Relaxed structures from a DFT study of the reaction Si(SiH3)4(g) + H* → Si(SiH3)3* + SiH4(g) (exchange with a surface group; the two bonds swap partners) at a surface Si atom on H-covered Si(110)

They can include metastable forms, forms that only their symmetry keeps from distorting, and reference structures, such as a clean host or a free molecule. Many lattices were held, and may come from another functional. Learned potentials proposed many of the starting structures, and made any amorphous part.

A slab (36 H and 65 Si atoms), relaxed in r2SCAN+rVV10 with the first 24 atoms held:
101
Lattice="11.5311 0 0 0 10.8716 0 0 0 30" pbc="T T F"
H 0 0.499 6
H 3.844 0.499 6
H 7.687 0.499 6
H 1.922 3.578 6
H 5.766 3.578 6
H 9.609 3.578 6
H 0 5.934 6
H 3.844 5.934 6
H 7.687 5.934 6
H 1.922 9.014 6
H 5.766 9.014 6
H 9.609 9.014 6
Si 0 1.359 7.217
Si 3.844 1.359 7.217
Si 7.687 1.359 7.217
Si 1.922 2.718 7.217
Si 5.766 2.718 7.217
Si 9.609 2.718 7.217
Si 0 6.795 7.217
Si 3.844 6.795 7.217
Si 7.687 6.795 7.217
Si 1.922 8.154 7.217
Si 5.766 8.154 7.217
Si 9.609 8.154 7.217
Si 1.922 4.079 9.127
Si 5.766 4.078 9.129
Si 9.609 4.078 9.127
Si -0.001 5.435 9.127
Si 3.845 5.435 9.128
Si 7.687 5.434 9.128
Si 1.922 9.513 9.128
Si 5.766 9.513 9.128
Si 9.608 9.513 9.129
Si 0 10.87 9.127
Si 3.844 10.87 9.126
Si 7.687 10.87 9.127
Si 0 1.361 11.041
Si 3.843 1.361 11.039
Si 7.687 1.361 11.042
Si 1.921 2.719 11.042
Si 5.765 2.718 11.048
Si 9.609 2.718 11.043
Si 3.846 6.793 11.046
Si 7.686 6.791 11.047
Si 11.529 6.794 11.045
Si 1.922 8.148 11.042
Si 5.767 8.153 11.046
Si 9.607 8.151 11.045
Si 7.688 0.005 12.961
Si 1.921 4.08 12.961
Si 5.764 4.067 12.976
Si 9.61 4.075 12.964
Si 3.846 5.434 12.966
Si 7.686 5.431 12.968
Si 11.529 5.437 12.964
Si 1.921 9.509 12.957
Si 5.766 9.517 12.962
Si 9.609 9.515 12.96
Si 0.001 10.87 12.955
Si 3.84 10.868 12.95
Si 0.004 1.361 14.865
Si 3.829 1.354 14.86
Si 7.694 1.366 14.876
Si 1.919 2.708 14.864
Si 5.756 2.688 14.886
Si 9.617 2.705 14.873
Si 3.846 6.806 14.872
Si 7.687 6.812 14.869
Si 11.53 6.807 14.872
Si 1.922 8.145 14.869
Si 5.765 8.152 14.872
Si 9.61 8.151 14.87
H 0.017 0.481 16.073
H 3.793 0.462 16.057
H 7.715 0.47 16.071
H 1.924 3.574 16.084
H 5.735 3.562 16.099
H 9.636 3.583 16.082
H 3.848 5.936 16.088
H 7.686 5.944 16.086
H 11.529 5.935 16.087
H 1.922 9.02 16.082
H 5.766 9.025 16.086
H 9.609 9.025 16.084
H 5.793 0.487 17.569
H 7.722 4.093 17.599
H 9.685 1.101 17.861
Si 5.487 0.973 18.937
H 4.378 1.958 18.851
Si 7.634 4.117 19.079
Si 9.276 0.71 19.235
H 8.986 10.125 19.243
H 6.469 4.95 19.475
H 8.872 4.738 19.615
H 5.037 10.689 19.755
Si 7.395 1.94 19.878
H 10.41 0.975 20.156
Si 7.193 1.974 22.201
H 5.967 2.713 22.598
H 7.105 0.591 22.733
H 8.368 2.645 22.811

A slab (32 H and 64 Si atoms), relaxed in r2SCAN+rVV10 with the first 24 atoms held:
96
Lattice="11.5311 0 0 0 10.8716 0 0 0 30" pbc="T T F"
H 0 0.499 6
H 3.844 0.499 6
H 7.687 0.499 6
H 1.922 3.578 6
H 5.766 3.578 6
H 9.609 3.578 6
H 0 5.934 6
H 3.844 5.934 6
H 7.687 5.934 6
H 1.922 9.014 6
H 5.766 9.014 6
H 9.609 9.014 6
Si 0 1.359 7.217
Si 3.844 1.359 7.217
Si 7.687 1.359 7.217
Si 1.922 2.718 7.217
Si 5.766 2.718 7.217
Si 9.609 2.718 7.217
Si 0 6.795 7.217
Si 3.844 6.795 7.217
Si 7.687 6.795 7.217
Si 1.922 8.154 7.217
Si 5.766 8.154 7.217
Si 9.609 8.154 7.217
Si 3.846 0.001 9.128
Si 7.684 0.001 9.125
Si 1.923 4.08 9.121
Si 5.764 4.07 9.148
Si 9.609 4.077 9.127
Si 0 5.433 9.125
Si 3.846 5.433 9.128
Si 7.685 5.429 9.12
Si 1.924 9.513 9.13
Si 5.764 9.514 9.127
Si 9.607 9.515 9.127
Si 0 10.868 9.126
Si 0.003 1.361 11.039
Si 3.846 1.359 11.046
Si 7.685 1.363 11.039
Si 1.925 2.717 11.029
Si 9.611 2.716 11.043
Si 3.846 6.792 11.045
Si 7.683 6.791 11.028
Si 11.529 6.793 11.041
Si 1.921 8.148 11.045
Si 9.607 8.149 11.04
Si 5.764 8.151 11.041
Si 5.764 2.723 11.092
Si 1.921 4.077 12.939
Si 7.687 5.434 12.942
Si 7.686 10.868 12.942
Si 0.001 0.002 12.956
Si 5.761 4.082 13.042
Si 9.608 4.075 12.961
Si 3.841 5.44 12.97
Si 11.53 5.434 12.959
Si 1.918 9.507 12.962
Si 5.766 9.507 12.96
Si 9.613 9.517 12.952
Si 3.841 10.861 12.954
Si 7.68 1.356 14.848
Si 1.919 2.705 14.834
Si 7.708 6.817 14.823
Si 3.838 1.352 14.863
Si 11.525 1.369 14.866
Si 9.598 2.706 14.87
Si 0.005 6.8 14.87
Si 3.845 6.811 14.875
Si 1.921 8.148 14.878
Si 5.775 8.142 14.875
Si 9.624 8.156 14.86
Si 5.755 2.704 14.984
H 7.719 0.439 16.026
H 1.899 3.621 16.012
H 7.751 5.889 15.988
H 0.008 0.5 16.081
H 3.799 0.472 16.071
H 9.588 3.574 16.088
H 3.848 5.929 16.082
H 11.525 5.93 16.086
H 1.913 9.022 16.09
H 5.789 9.016 16.088
H 9.611 9.02 16.079
Si 5.652 3.397 17.258
H 6.182 6.535 17.856
H 6.029 0.305 18.049
H 2.748 4.664 17.988
H 2.745 2.242 18.053
H 8.18 5.191 18.178
H 8.067 1.574 18.342
Si 3.552 3.46 18.315
Si 6.701 5.216 18.298
Si 6.588 1.614 18.474
H 6.352 5.041 19.734
H 3.871 3.5 19.766
H 6.255 1.825 19.908

A slab (36 H and 65 Si atoms), relaxed in r2SCAN+rVV10 with the first 24 atoms held:
101
Lattice="11.5311 0 0 0 10.8716 0 0 0 30" pbc="T T F"
H 0 0.499 6
H 3.844 0.499 6
H 7.687 0.499 6
H 1.922 3.578 6
H 5.766 3.578 6
H 9.609 3.578 6
H 0 5.934 6
H 3.844 5.934 6
H 7.687 5.934 6
H 1.922 9.014 6
H 5.766 9.014 6
H 9.609 9.014 6
Si 0 1.359 7.217
Si 3.844 1.359 7.217
Si 7.687 1.359 7.217
Si 1.922 2.718 7.217
Si 5.766 2.718 7.217
Si 9.609 2.718 7.217
Si 0 6.795 7.217
Si 3.844 6.795 7.217
Si 7.687 6.795 7.217
Si 1.922 8.154 7.217
Si 5.766 8.154 7.217
Si 9.609 8.154 7.217
Si 1.922 4.079 9.126
Si 5.766 4.077 9.129
Si 9.608 4.078 9.125
Si -0.001 5.434 9.128
Si 3.845 5.435 9.128
Si 7.686 5.435 9.128
Si 1.922 9.513 9.127
Si 5.765 9.513 9.128
Si 9.607 9.513 9.129
Si 0 10.868 9.127
Si 3.843 10.87 9.126
Si 7.686 10.87 9.129
Si 0 1.356 11.042
Si 3.843 1.358 11.042
Si 7.686 1.358 11.048
Si 1.921 2.716 11.04
Si 5.764 2.716 11.046
Si 9.609 2.713 11.036
Si 3.845 6.795 11.046
Si 7.685 6.794 11.046
Si 11.529 6.797 11.044
Si 1.922 8.15 11.043
Si 5.766 8.156 11.047
Si 9.606 8.154 11.047
Si 9.61 4.076 12.947
Si 3.841 0 12.959
Si 7.687 0.007 12.976
Si 1.919 4.076 12.956
Si 5.763 4.071 12.967
Si 3.842 5.432 12.963
Si 7.686 5.43 12.961
Si 11.529 5.436 12.959
Si 1.922 9.508 12.961
Si 5.765 9.516 12.967
Si 9.607 9.513 12.967
Si 0 10.866 12.961
Si 0.001 1.364 14.866
Si 3.833 1.365 14.87
Si 7.693 1.383 14.888
Si 1.916 2.712 14.866
Si 5.756 2.706 14.884
Si 9.623 2.717 14.857
Si 3.841 6.797 14.873
Si 7.686 6.798 14.869
Si 11.529 6.8 14.871
Si 1.921 8.141 14.871
Si 5.764 8.137 14.868
Si 9.607 8.141 14.874
H 9.662 3.615 16.048
H 3.814 0.477 16.07
H 7.71 0.506 16.101
H 11.525 0.498 16.084
H 1.909 3.592 16.074
H 5.742 3.592 16.088
H 3.841 5.925 16.087
H 7.682 5.923 16.081
H 11.529 5.928 16.085
H 1.918 9.016 16.083
H 5.769 9.006 16.083
H 9.603 9.012 16.09
H 7.739 3.954 17.584
H 5.507 10.749 17.658
H 3.667 2.607 17.894
H 9.217 2.358 18.635
H 4.581 4.686 18.708
H 7.566 10.287 18.829
Si 8.087 3.296 18.866
Si 6.189 10.825 18.973
Si 4.277 3.277 19.071
Si 6.232 2.166 19.724
H 8.53 4.346 19.819
H 5.443 9.976 19.938
H 3.282 3.28 20.175
Si 6.369 2.172 22.053
H 7.621 1.512 22.502
H 5.212 1.447 22.636
H 6.364 3.568 22.561

A slab (36 H and 65 Si atoms), relaxed in r2SCAN+rVV10 with the first 24 atoms held:
101
Lattice="11.5311 0 0 0 10.8716 0 0 0 30" pbc="T T F"
H 0 0.499 6
H 3.844 0.499 6
H 7.687 0.499 6
H 1.922 3.578 6
H 5.766 3.578 6
H 9.609 3.578 6
H 0 5.934 6
H 3.844 5.934 6
H 7.687 5.934 6
H 1.922 9.014 6
H 5.766 9.014 6
H 9.609 9.014 6
Si 0 1.359 7.217
Si 3.844 1.359 7.217
Si 7.687 1.359 7.217
Si 1.922 2.718 7.217
Si 5.766 2.718 7.217
Si 9.609 2.718 7.217
Si 0 6.795 7.217
Si 3.844 6.795 7.217
Si 7.687 6.795 7.217
Si 1.922 8.154 7.217
Si 5.766 8.154 7.217
Si 9.609 8.154 7.217
Si 1.922 4.079 9.126
Si 5.765 4.077 9.128
Si 9.609 4.079 9.126
Si 0 5.435 9.128
Si 3.845 5.435 9.129
Si 7.686 5.435 9.128
Si 1.923 9.513 9.128
Si 5.765 9.513 9.128
Si 9.608 9.513 9.127
Si 0 10.868 9.126
Si 3.844 10.87 9.128
Si 7.687 10.87 9.128
Si 0 1.356 11.042
Si 3.844 1.358 11.045
Si 7.687 1.358 11.046
Si 1.921 2.715 11.038
Si 5.765 2.715 11.045
Si 9.61 2.714 11.039
Si 0 6.798 11.044
Si 3.846 6.795 11.047
Si 7.685 6.795 11.046
Si 1.924 8.153 11.046
Si 5.765 8.156 11.048
Si 9.607 8.153 11.044
Si 3.843 0.006 12.969
Si 7.688 0.003 12.969
Si 1.919 4.076 12.951
Si 5.766 4.07 12.965
Si 9.611 4.075 12.953
Si -0.001 5.437 12.959
Si 3.844 5.43 12.964
Si 7.688 5.431 12.961
Si 1.924 9.512 12.966
Si 5.765 9.516 12.967
Si 9.607 9.511 12.963
Si -0.001 10.866 12.958
Si 3.836 1.379 14.88
Si 7.693 1.372 14.882
Si 11.529 1.363 14.863
Si 1.909 2.715 14.86
Si 5.767 2.709 14.882
Si 9.616 2.713 14.863
Si 0 6.801 14.871
Si 3.845 6.797 14.873
Si 7.689 6.796 14.87
Si 1.924 8.141 14.873
Si 5.767 8.137 14.869
Si 9.609 8.141 14.871
H -0.001 0.493 16.079
H 3.817 0.499 16.089
H 7.709 0.493 16.09
H 1.881 3.604 16.06
H 5.773 3.603 16.08
H 9.638 3.598 16.067
H -0.001 5.927 16.084
H 3.846 5.926 16.09
H 7.687 5.925 16.086
H 1.926 9.01 16.09
H 5.768 9.007 16.084
H 9.608 9.012 16.085
H 3.759 3.145 17.649
H 7.861 2.874 17.745
H 5.679 10.721 17.669
H 7.067 4.783 18.983
Si 3.664 2.907 19.111
Si 7.457 3.355 19.091
Si 5.94 10.75 19.13
H 2.559 1.946 19.363
H 7.319 10.255 19.376
H 3.339 4.195 19.775
H 4.976 9.842 19.804
Si 5.689 2.062 19.907
H 8.633 3.255 19.995
Si 5.704 2.098 22.239
H 5.667 3.499 22.728
H 4.525 1.374 22.779
H 6.937 1.45 22.752
